Computed values

When Nb1 Te4 V1 (P-3m1) ((3+3) SL) is calculated with r²SCAN+D3(BJ), the computed electronic band gap is 0.00 eV.